{"compound": "6-atom Nb cluster on the bare TiC(100) surface", "system": "unreacted with the surface", "method": "r²SCAN+rVV10", "remark": "this method missed its lab check", "energy of the heaped or upright form less the flat-lying form [eV]": 1.15}
{"compound": "HfZrO4", "space_group": "Pc", "system": "N on O's site next to Ti on Hf's site, polar orthorhombic phase, Hf and Zr in alternate (001) planes, charge +1, on the O site with 2 Hf at 2.04 to 2.14 Å and 1 Zr at 2.17 Å, atom: Ti with 6 O at 1.92 to 2.18 Å and 1 N at 2.09 Å, part of the defect", "method": "r²SCAN ΔSCF", "remark": "such values missed their lab check, which had only other elements", "core-level Ti 2p binding-energy shift (relative to Ti on Hf's site at charge 0) [eV]": -0.30, "initial-state part of the Ti 2p shift (relative to Ti on Hf's site at charge 0) [eV]": -0.28, "final-state (screening) part of the Ti 2p shift (relative to Ti on Hf's site at charge 0) [eV]": -0.02}